According to r²SCAN, orthorhombic palladium antimonide Pd3Sb2 (space group #72) has a formation enthalpy of -0.43 eV atom⁻¹.
According to MACE-MPA-0 (machine-learned potential), tetragonal RhCo2Ir2Al5 intermetallic (space group #123) has a bulk modulus K of 220 GPa.
According to LDA, rhombohedral IrCo3Ag intermetallic (space group #160) has a net spin moment of 0.94 Bohr magnetons per atom.
At the PBEsol+D3(BJ) level, monoclinic ordered Sr0.5Ca0.5AgO2 (space group #15) (remark: doubtful: it includes the strain energy of another functional's geometry) shows an energy per atom referenced to the P-1 atomic arrangement of 1.463 meV/atom.